First-principles data

formula & case & method & remark & distance between the attacked Si and the leaving C [Å] & Si–Br distance (attacked atom to the molecule's Br) [Å] & interatomic distance between the reacting molecule's Br and the migrating H [Å] & leaving C–transferred H separation [Å] \\
\hline
hydrogenated amorphous silicon carbide (SiC:H) with 42% H (modelled as Si40C44H60) & reaction Si-CH3 + HBr → Si-Br + CH4 of one molecule with one Si-CH3 bond, at one 1.86 Å bond picked as typical, with the attacked Si bonded to 4 C, and the leaving C to 3 H and 1 Si at angles of 107°, 113° and 114° to the bond, with the molecule beside it, before it reacts & r2SCAN+rVV10 & the glass is a bond-switching model & 1.86 & 4.80 & 1.48 & 3.42 \\